According to optB88-vdW//rev-vdW-DF2, CH2C(CH2)CHO adsorbed on Ru(10-11) (remark: the same calculation in rev-vdW-DF2 missed its lab check) has an E<sub>form</sub> (ref. CH<sub>4</sub>(g), H<sub>2</sub>O(g), H<sub>2</sub>(g)) of 2.58 eV.